Computed values

* amorphous SiO2 surface with an OH density of 4.1 nm⁻², MoO2Cl2 adsorbed on a full inhibitor layer of pyridine (bound by pyridine → pyridine*; 2.1 per nm²), lateral cell area: 1.45 nm²: transition-state theory on ωB97M-V//r2SCAN+rVV10 (remark: not checked against measurements; one patch of a glass that a learned potential made; the slab has a lower form; with estimated vibrations) activation energy for molecular desorption from the Arrhenius equation at 400 °C 1.01 eV, lg(k_des/s⁻¹), molecular desorption, T = 250 °C 7.6, lg(k_des/s⁻¹), molecular desorption, T = 400 °C 9.8, lg(k_des/s⁻¹), molecular desorption, T = 550 °C 11.1
* monoclinic HfO2 (space group P21/c, monoclinic), O-site S (S_O), O site type: 3 × Hf at mean 2.08 Å, spin polarization 0 μB at q = +8 and 1 μB at q = +7: r2SCAN (remark: it has rearranged away from the named sites; the same atoms are lower as another defect; one charge is never the lowest (negative U); an unsure charge correction) ΔQ in the one-dimensional configuration coordinate diagram (+8/+7) 6.23 amu^½ Å, largest single-atom relaxation between charge states +8 and +7 0.68 Å
* otherwise Cl-covered Si(001)-2×1, reaction CH3* + H* → CH4(g) (recombinative desorption) at the two atoms of one dimer (Si-CH3 and Si-H), 2.36 nm² cell: r2SCAN+rVV10 (remark: the reference surface relaxed to a lower form) saddle-point distance R(C···H) of the bond formed in the reaction 1.38 Å, TS bond length of the scissile Si-C bond 2.10 Å, TS bond length of the scissile Si-H bond 1.99 Å, lower bound on the imaginary barrier frequency ω‡ 1202 1/cm
* surface reaction CH2CHCH* → CHCHCH* + H* on the Si-terminated MnP-type RhSi(011) surface (axes b < a < c): harmonic transition-state theory on optB88-vdW//rev-vdW-DF2 (remark: the same calculation in rev-vdW-DF2 missed its lab check on barriers) log10(k1/s⁻¹), forward step, T = 200 °C 6.3, log10(k1/s⁻¹), forward step, T = 300 °C 7.5, log10(k1/s⁻¹), forward step, T = 400 °C 8.3, log₁₀(k_−1/s⁻¹), reverse step, per site with θ = 1 for each reacting adsorbate, T = 300 °C 8.1
* F on O's site in amorphous InGaZnO4 (cooled at 3 K/ps), at an O site originally bonded to Zn at 1.99 Å, In at 2.03 Å, In at 2.05 Å: HISS (remark: a learned potential made the glass; not checked against measurements; one site in one model) incorporation energy of ½F2 into the O vacancy (initial charge 0, final charge +1, Fermi energy at the CBM, negative if exothermic) -3.75 eV, incorporation energy of ½F2 into the O vacancy (initial charge +2, final charge +1, Fermi energy at the CBM, negative if exothermic) -5.22 eV
* β-Si3N4(0001) functionalized with NH2 at 6.0/nm² and NH at 6.0/nm², band of the antisymmetric N-H stretch of hydrogen-bonded NH2 bonded to Si (one mode per cell) at the reacting site after the step N-H* + Hf(MeCp)2Me(OMe) → N-Hf(MeCp)2(OMe)* + CH4, lateral cell size 1.5 nm²: rev-vdW-DF2 (remark: not checked against measurements; the product may have lower forms) infrared intensity per cell for polarization perpendicular to the surface 2.1 km/mol
* reaction Ti(CH3)(Cp)* → Ti(CH3)* + (Cp)* on Si-terminated C49-TiSi2(021) (axes a < c < b): RPBE//rev-vdW-DF2 (remark: this method puts whole depositions too far uphill) ΔE of reaction with adsorbates at infinite separation 1.07 eV
* amorphous WO3 with 4.1 OH per nm² (a model of tungsten's native oxide), dicarbonyl(cyclopentadienyl)(ethyl)ruthenium adsorbed, 1.46 nm² cell: r2SCAN+rVV10 (remark: not checked against measurements; one patch of a glass that a learned potential made) E_ads of the molecule (negative = bound) -0.82 eV
* 2H-WS2 (space group P63/mmc), interstitial Ti: DD-RSH-CAM (remark: a lower state may be missing; a less sure level; may be too deep; less sure for a partly filled d or f shell; a charge may not be stable; this method missed its lab check) trap level Et − Ev (0/+1) 1.42 eV, trap depth Ec − Et (0/+1) 0.20 eV
* pristine Ru(0001), reaction [C4H7O]* + Hf(NEtMe)4 → NEtMe* + [C4H7O]Hf(NEtMe)3* (Hf(NEtMe)4 = tetrakis(ethylmethylamido)hafnium) at a full inhibitor layer of butanal (bound by butanal → C4H7O* + ½ H2; 3.8 per nm²), lateral cell area: 1.57 nm²: r2SCAN+rVV10 (remark: not checked against measurements; a product has no bond to the surface, and might desorb) ΔE_rxn (separated reactants → adsorbed products) 0.07 eV
* the reaction COOH* → COH* + O* on Mo(110): r2SCAN+rVV10//rev-vdW-DF2 (remark: not checked against measurements) ΔE of reaction with adsorbates at infinite separation -1.51 eV